bare TiN(100), Mo(CO)6 adsorbed on a full inhibitor layer of N,N-dimethylaniline (bound by PhNMe2 → C8H10N* + ½ H2; 2.2 per nm²), 1.78 nm² cell by rev-vdW-DF2//r2SCAN+rVV10 (remark: not checked against measurements) -> molecular adsorption energy (negative if bound) -0.40 eV
bare W(110), H2 adsorbed on a full inhibitor layer of diethyl sulfide (bound by Et2S → C2H5S* + C2H5*; 2.7 per nm²), 1.48 nm² cell, gas at 10 Pa by transition-state theory on rev-vdW-DF2//r2SCAN+rVV10 (remark: r2SCAN+rVV10 missed its lab check on layers' densities and losses; the reference surface relaxed to a lower form) -> log10 of the equilibrium fractional coverage by the intact molecule, ignoring reactions (250 °C) -6.0
clean ruthenium (0001) surface, bis(cyclopentadienyl)dimethylhafnium adsorbed on a full inhibitor layer of butanal (bound by butanal → C4H7O* + ½ H2; 3.8 per nm²), less one molecule per cell,, 1.57 nm² cell by optB88-vdW//r2SCAN+rVV10 (remark: not checked against measurements; the inhibitors move aside, over an unknown barrier) -> molecular adsorption energy (negative if bound) -1.07 eV
non-crystalline Si3N4 with 4.3 surface NH2 and 4.3 surface NH per square nanometer, reaction N-H* + NiCp2 → N-Ni(C5H5)* + CpH (NiCp2 = bis(cyclopentadienyl)nickel), 1.16 nm² cell by optB88-vdW//r2SCAN+rVV10 (remark: not checked against measurements; its edge-sharing tetrahedra may be unusually reactive; one patch of a glass that a learned potential made; the slab has a lower form) -> reaction energy (from the separated reactants to the adsorbed products) -0.43 eV, reaction energy (from the separated reactants to the separated products) 0.61 eV, reaction energy (from the separated reactants to the separated products, with the surface annealed) 0.48 eV, desorption energy of the gaseous product 1.04 eV
amorphous HfO2 with 6.7 OH/nm² after O-H* + Ru(cymene)(chd) → O-Ru(cymene)(chd·H)*, H2 adsorbed, 1.19 nm² cell, gas at 10 Pa by transition-state theory on HSE06-D3(BJ)//r2SCAN+rVV10 (remark: not checked against measurements; one patch of a glass that a learned potential made) -> log10 of the equilibrium fractional coverage by the intact molecule, ignoring reactions (250 °C) -7.7
SiOCH model surface of methylated a-SiO2 (2.8 Si-CH3/nm², 1.4 OH/nm²), reaction O-H* + Ni(dmap)2 → O-Ni(dmap)* + Hdmap (Ni(dmap)2 = bis(1-dimethylamino-2-propoxo)nickel), 1.45 nm² cell, gas at 10 Pa by transition-state theory on r2SCAN+rVV10 (remark: this method missed its lab check on sticking probabilities; a lower path may exist; a spin crossing wasn't calculated; one patch of a glass that a learned potential made; the slab may have a lower form) -> Arrhenius activation energy of the reaction from the adsorbed state (250 °C) 0.35 eV, log10 of the prefactor of the reaction from the adsorbed state in s⁻¹ (250 °C) 14.0, log10 of the rate constant of the reaction from the adsorbed state in s⁻¹ (250 °C) 10.6, log10 of the reverse rate constant in s⁻¹ (250 °C) 11.3, log10 of the reaction probability per collision (250 °C) -0.5
clean molybdenum (110) surface, MoO2Cl2 adsorbed on a full inhibitor layer of 1-octanethiol (bound by OctSH → C8H17S* + ½ H2; 5.9 per nm²), less one molecule per cell,, 1.54 nm² cell by optB88-vdW//r2SCAN+rVV10 (remark: not checked against measurements; it binds more strongly between the inhibitors; the adsorbed precursor has a lower state, perhaps behind a barrier; the reference layer relaxed to a lower form) -> molecular adsorption energy (negative if bound) -0.77 eV
Co native oxide surface model: wurtzite CoO(0001), 5.7 OH/nm², all bridging, reaction O-H* + Ru(EtCp)2 → O-Ru(EtCp)* + EtCpH (Ru(EtCp)2 = bis(ethylcyclopentadienyl)ruthenium) at a full inhibitor layer of (dimethylamino)trimethylsilane (bound by SiMe3(NMe2) + H* → SiC3H9* + C2H7N; 2.8 per nm²), less one molecule per cell,, 1.40 nm² cell by rev-vdW-DF2//r2SCAN+rVV10 (remark: not checked against measurements; this method nearly closes the oxide's gap) -> transition-state energy (relative to the separated reactants) 1.88 eV, activation barrier (from the adsorbed state) 2.71 eV, shift of the transition-state energy by the inhibitor (inhibited less uninhibited surface, each at its best site) 0.84 eV, reaction energy (from the separated reactants to the adsorbed products) 1.01 eV, reaction energy (from the separated reactants to the separated products) 1.10 eV